Within hybrid DFT (HSE06), Mg4CdO5 (No. 12) (remark: or more) is found to have a smallest HSE06-calculated vertical energy difference between the electron band and the next band near the CB edge of 3 eV.
Within hybrid DFT (HSE06), perovskite ZnGeO3 (No. 62) (remark: or more) is found to have a smallest HSE06-calculated vertical energy difference between the electron band and the next band near the CB edge of 3 eV.